We ran HSE06 hybrid DFT on germanium at the arsenic position (GeAs) in Sc3As2Se [C2/m, monoclinic] (1 in every 10 substituted) and found that its substitution energy is 1.21 eV.
We ran r2SCAN meta-GGA on NbRu2In [Fm-3m, cubic] and found that its V/N is 16.0 A^3/atom.
We ran DFT (PBEsol) on a two-dimensional (2D) nanosheet of Pt3S2Te3Se (remark: doubtful) and found that its ionization potential (IP) is 4.96 eV.
We ran HSE06 hybrid DFT on germanium at the bismuth position (GeBi) in Ni5GaBi [P4/mmm, tetragonal] (1 in every 4 substituted) and found that its mean density of states in a window of roughly ±0.4 eV centred on EF is 0.338 states/eV per atom.
When a (001)-cut slab of YSc2Te4 (around 13 Å in thickness, indices relative to the ordered structure's axes, outermost Te exchanged for Se) is calculated with v2-sregTM, the work function Φ is 4.67 eV.
When platinum digermanide [Fm-3m, cubic] is calculated with optB88-vdW, the lowest zone-center optical phonon frequency (negative if imaginary) is 145.5 cm⁻¹.
When the (010) surface of Cu2CdSiSSe3 [Cm] (4.0 Å film) is calculated with DFT (PBEsol), the surface formation energy is 0.45 J/m².
We ran SevenNet-0 (machine-learned potential) on Na4Zn2FeCuF12 [Cm, monoclinic] (remark: doubtful: the cell and its end members may not have kept one structure) and found that its excess enthalpy over a mechanical mixture of Amm2 Na2ZnFeF6 and Amm2 Na2ZnCuF6 is -3.015 meV per atom.
When LaCoBC [Cc, monoclinic] is calculated with HSE06 hybrid DFT, the computed energy band gap is 0.00 eV.
We ran rev-vdW-DF2 on PdBr2 [P42/mnm] and found that its mean density of states in a window of roughly ±0.4 eV centred on EF is 0.513 states/eV per atom.
We ran HSE06 hybrid DFT on Sr2AgCu3As4 [P-4m2, tetragonal] and found that its mean density of states in a window of roughly ±0.4 eV centred on EF is 0.274 states/eV per atom.
We ran DFT (PBEsol) on a neutral vacant selenium site (VSe) (6-fold site) in a sheet of Bi2SSe2 (35-atom host supercell) (remark: doubtful) and found that its electron affinity χ is 4.87 eV.
We ran HISS on a (0001)-cut slab of Rh2Pd3 (≈11-Å-thick layer, film plane {111} in the underlying cubic frame, outermost Rh exchanged for Cu) and found that its computed energy band gap is 0.00 eV.
We ran r²SCAN+D3(BJ) on a sheet of δ-GaSe [P63mc] (1 layer) and found that its mean distance to the closest neighbouring atom is 2.446 Å, its thickness d from the bottommost to the topmost atom is 4.756 Å and its a-axis lattice constant is 3.751 Å.
We ran AM05 on neutral zirconium on the bismuth site (ZrBi) in Zr2BiO2 [I4/mmm, tetragonal] (25-atom host supercell) and found that its mean density of states in a window of roughly ±0.4 eV centred on EF is 0.480 states/eV per atom.
We ran v2-sregTM on yttrium at the lanthanum position (YLa) (3-fold site) in La5Pt2Sn [Fmmm, orthorhombic] (1 in every 20 substituted) and found that its mean density of states in a window of roughly ±0.4 eV centred on EF is 1.061 states/eV per atom.